Q: What does r²SCAN+rVV10 with HSE06 band edges give for Zn vacancy in Cd2ZnTe3 (Cc) (in the growth that favours it most)?
A: The formation energy (charge +4, Fermi level at VBM) is 2.75 eV, the formation energy (charge +3, Fermi level at VBM) is 2.19 eV, the formation energy (charge +2, Fermi level at VBM) is 2.02 eV, the formation energy (charge 0, Fermi level at VBM) is 1.86 eV and the formation energy (charge -2, Fermi level at VBM) is 2.57 eV.

Q: What does HSE give for the (001) face of Ba3MnSb2O9 (C2/c) (outermost layer half a plane of Mn, subsurface O, from the bulk band edges)?
A: The conduction band minimum below the vacuum level is 1.23 eV.